Simulation summary

Formula & System & Method & Remark & H–O separation at the saddle point for the bond that forms [Å] & H–Si separation at the saddle point for the bond that forms [Å] & H-H separation in the transition state, bond broken in the reaction [Å] & O–Si separation at the saddle point for the bond that breaks [Å] & Minimum possible magnitude of the transition state's imaginary frequency [cm⁻¹] & Zero-point vibrational energy (ZPVE) correction to the transition-state energy vs separated reactants [eV] \\
\hline
a-SiO$_{2}$ (4.1 OH/nm²) & reaction C2H5O* + H2 → EtOH + H* at a full inhibitor layer of ethanol (bound by EtOH + OH* → C2H5O* + H2O; 3.4 per nm²), 1.45 nm² cell & r²SCAN+rVV10 & one patch of a glass that a learned potential made; the saddle covers only part of the step; the slab has a lower form & 1.13 & 1.68 & 1.15 & 1.80 & 1149 & 0.13 \\